Cu2NiAl (space group P4mm), (110) surface
functional: r2SCAN
r2SCAN-calculated hydrogen adsorption energy ΔE_H: -0.55 eV
r²SCAN adsorption energy of CH3: 0.62 eV
E_ads(H) − E_ads(CH3) (r²SCAN): -1.18 eV

antiperovskite Ni3InN, (100) facet
functional: r2SCAN
r2SCAN-calculated hydrogen adsorption energy ΔE_H: -0.21 eV

tetragonal Zr5CuHg4 (space group P4/n, No. 85), (001) facet, slab: large
functional: r2SCAN
r2SCAN-calculated hydrogen adsorption energy ΔE_H: -0.19 eV
r²SCAN adsorption energy of OH: -0.18 eV
E_ads(H) − E_ads(OH) (r²SCAN): -0.02 eV

tetragonal ZrCoGaAl4 (space group P4/mmm, No. 123), (001) facet, slab: large
functional: r2SCAN
r2SCAN-calculated hydrogen adsorption energy ΔE_H: -0.29 eV
r2SCAN-calculated nitrogen adsorption energy ΔE_N: -1.79 eV
difference in adsorption energies (H minus N) at the r²SCAN level: 1.50 eV

tetragonal LaRhPO (space group P4/nmm, No. 129), (102) facet
functional: r2SCAN
r2SCAN-calculated hydrogen adsorption energy ΔE_H: -0.15 eV
r2SCAN-calculated sulfur adsorption energy ΔE_S: -1.21 eV
difference in adsorption energies (H minus S) at the r²SCAN level: 1.06 eV

NiPd3AuHgAl3 (space group Amm2), (001) surface, slab: large
functional: r2SCAN
r2SCAN-calculated hydrogen adsorption energy ΔE_H: 0.27 eV
r2SCAN-calculated oxygen adsorption energy ΔE_O: 2.32 eV
difference in adsorption energies (H minus O) at the r²SCAN level: -2.04 eV

Cu4Te2BrCl (space group I-42m), (112) surface, slab: large
functional: r2SCAN
r2SCAN-calculated hydrogen adsorption energy ΔE_H: 0.13 eV
r²SCAN adsorption energy of OOH: 4.29 eV
E_ads(H) − E_ads(OOH) (r²SCAN): -4.16 eV

cubic NiCuZn2 (space group Fm-3m, No. 225), (110) facet, slab: large
functional: r2SCAN
r2SCAN-calculated hydrogen adsorption energy ΔE_H: -0.39 eV
r²SCAN adsorption energy of CH3: 0.86 eV
E_ads(H) − E_ads(CH3) (r²SCAN): -1.25 eV

tetragonal Ca3LaFe8As8 (space group P4/mmm, No. 123), (001) facet
functional: r2SCAN
r2SCAN-calculated hydrogen adsorption energy ΔE_H: 0.65 eV
r²SCAN adsorption energy of CO: -0.51 eV
E_ads(H) − E_ads(CO) (r²SCAN): 1.17 eV

orthorhombic WCoSi (space group Ama2, No. 40), slab: large
functional: r2SCAN
r2SCAN-calculated hydrogen adsorption energy ΔE_H: -0.89 eV
r2SCAN-calculated nitrogen adsorption energy ΔE_N: -1.81 eV
difference in adsorption energies (H minus N) at the r²SCAN level: 0.92 eV

ScCu14Al (space group Pmm2), (010) surface
functional: r2SCAN
r2SCAN-calculated hydrogen adsorption energy ΔE_H: -0.61 eV
r²SCAN adsorption energy of NH2: -0.84 eV
E_ads(H) − E_ads(NH2) (r²SCAN): 0.23 eV

hexagonal NiAu2Tl3Bi3 (space group P-62m, No. 189), (10-10) facet, slab: large
functional: r2SCAN
r2SCAN-calculated hydrogen adsorption energy ΔE_H: 0.26 eV
r²SCAN adsorption energy of CO: -0.56 eV
E_ads(H) − E_ads(CO) (r²SCAN): 0.81 eV